With CCSD(T)//ωB97X-D3(BJ), we obtain for gaseous MoBr(CO)3 (name: bromotricarbonylmolybdenum) (remark: not checked against measurements) a vertical ionization energy of 8.73 eV, an adiabatic ionization energy of 8.31 eV, a vertical electron affinity of 3.17 eV, an adiabatic electron affinity of 3.60 eV and an anion vertical detachment energy of 3.91 eV.
Calculations on the reaction RuCpEt(CO)2 → RuC9H10O2* (in which the surface's Si-N bond parts; RuCpEt(CO)2 = dicarbonyl(cyclopentadienyl)(ethyl)ruthenium) on amorphous Si3N4 with 4.3 NH2 and 4.3 NH per nm² (1.16 nm² cell, gas at 10 Pa) with transition-state theory on HSE06-D3(BJ)//r²SCAN+rVV10 (remark: r2SCAN+rVV10 missed its lab check on sticking probabilities; its edge-sharing tetrahedra may be unusually reactive; one patch of a glass that a learned potential made; the slab has a lower form) yield a Arrhenius activation energy of the reaction from the adsorbed state (250 °C) of 1.16 eV, a log10 of the rate constant of the reaction from the adsorbed state in s⁻¹ (250 °C) of 0.0, a log10 of the reverse rate constant in s⁻¹ (250 °C) of 1.0 and a log10 of the forward rate per site in s⁻¹, ignoring the reverse reaction (250 °C) of -5.9.
With scalar-relativistic r²SCAN, we obtain for a neutral Cl atom interacting with a neutral Ir atom in vacuum (lowest unrestricted SCF solution located) a net number of unpaired spins (1.3 Å apart) of 2, a net number of unpaired spins (1.4 Å apart) of 2, a net number of unpaired spins (1.5 Å apart) of 2, a net number of unpaired spins (1.6 Å apart) of 2, a net number of unpaired spins (1.8 Å apart) of 2 and a net number of unpaired spins (2 Å apart) of 2.
With r²SCAN-D4//ωB97X-D3(BJ), we obtain for the gas-phase dissociative ionization e⁻ + YCl2(SMe) → YCl2⁺ + SMe + 2 e⁻ (remark: not checked against measurements) a thermochemical threshold energy at 0 K of 10.22 eV.
Calculations on O_i in a-In-Ga-O (In:Ga = 2:1) (site geometry at q = 0: peroxide, O(1)–In 2.26, 2.35 Å, O(2)–Ga 1.93 Å, O(2)–In 2.21, 2.40 Å) with DFT (r2SCAN) (remark: a learned potential made the glass; not checked against measurements, and a related check on crystals missed; one site in one model; includes a lasting rearrangement of the glass) yield a transition level above valence band (0/-2) of 0.54 eV.
Calculations on antipolar orthorhombic (Pbca) HfO2 with Y on 6.25% of the cation sites and F on 3.12% of the anion sites (stress-free, one quasi-random Hf30Y2O62F2 cell) with DFT (r2SCAN) (remark: not checked against measurements) yield a shortest edge of the pseudocubic cell of 5.026 Å, a middle edge of the pseudocubic cell of 5.089 Å and a longest edge of the pseudocubic cell of 5.247 Å.
With r²SCAN+rVV10, we obtain for NF3 adsorbed on Si(100)-(2×1), with one NH2 and one H on each dimer, and every NH2 on the same side of the row (coverage 0.85 per nm², intact) (remark: at best metastable, as a reacted form is lower in r2SCAN+rVV10) a shortest nonbonded distance from adsorbate F to surface H of 2.43 Å and a largest change in F-N bond length on adsorption of 0.007 Å.
Calculations on a substitutional Cr impurity at the Hf site (Cr_Hf) in monoclinic hafnium dioxide (P21/c) (total magnetic moment 1 μB for q = +1 and 2 μB for q = 0) with DD-r²SCAN yield a transition level above valence band (+1/0) of 0.89 eV and a transition level below conduction band (+1/0) of 5.69 eV.
With RPBE on rescaled r²SCAN geometries, we obtain for a free-standing 0.76 nm thick (110) film of cubic copper (Cu) (Fm-3m) (6 atomic layers thick, top surface covered by an ordered oxygen overlayer at 5.5 atoms nm⁻²) a density of states at the Fermi level (per atom of the conductor) of 0.507 states/(eV atom).
With PBEsol on HSE06 geometries, we obtain for interstitial H (charge -1; 0.1 Å into the Si from the interface; nearest its centre are H at 0.0 Å, Si at 1.5 Å and O at 2.3 Å) in a stack of SiO2-covered Si(110) (remark: atoms' shifts narrowly missed their lab check; one small model of the interface) an initial-state Si 2p binding-energy shift caused by the defect (one atom 3.8 Å from the defect's centre, the lower in value of 2 sorts there) of -0.31 eV, an initial-state Si 2p binding-energy shift caused by the defect (mean over 2 atoms 3.8 Å from the defect's centre, the higher in value of 2 sorts there) of -0.25 eV and an initial-state Si 2p binding-energy shift caused by the defect (one atom 3.9 Å from the defect's centre) of -0.40 eV.
With PBEsol ΔSCF on r²SCAN+rVV10 geometries, we obtain for a C atom (bonded to 2 N, and to Ru of the surface) of intact adsorbed 1,3-dimethylimidazol-2-ylidene on Ru(0001) fully covered with fcc-site H (surface coverage 0.99 nm⁻²) (remark: not checked against measurements; at best metastable, as a reacted form is lower) a core-level C 1s binding-energy shift (relative to C bonded to 2 N in gaseous IMe, after adding the adsorbate-free surface's work function) of 0.94 eV.
Calculations on free-standing 2H-MoSe2 monolayer with O at the Se site with hybrid DFT (HSE06) (remark: such sites, shapes and spins missed their lab check) yield a net spin moment (charge 0) of 0.0 μB, a distance from the O atom to its nearest neighbour, Mo (charge 0) of 2.04 Å and a Bader charge of the O atom (charge 0) of -1.10 e.